Crystal	System	Functional	Remark	net reaction energy per atom removed [eV]
GaF3(01-12) with one added GaF3 unit	reaction Ga* + 3 F* + 2 C2H6(g) → GaF(C2H5)2(g) + 2 HF(g) at the added Ga atom (originally bonded to 6 F), 2.01 nm² cell	r²SCAN+rVV10	this method missed its lab check on which materials etch	4.75
(111)-oriented BaF2 surface	reaction Ba* + 2 F* + 2 PMe3(g) → Ba vacancy + BaF2(PMe3)2(g) at a top Ba atom (originally bonded to 7 F), 1.48 nm² surface cell	rev-vdW-DF2//r²SCAN+rVV10	not checked against measurements	4.43
(100)-oriented HfF4 surface	reaction Hf* + 4 F* + en(g) → Hf vacancy + HfF4(en)(g) (en = ethylenediamine) at a top Hf atom (originally bonded to 6 F), 1.52 nm² surface cell	RPBE//r²SCAN+rVV10	not checked against measurements	-0.39
(100)-oriented LiF surface	reaction Li* + F* + 2 PEt3(g) → Li vacancy + LiF(PEt3)2(g) at a top Li atom (originally bonded to 5 F), 1.18 nm² surface cell	ωB97M-V//r²SCAN+rVV10	not checked against measurements	2.66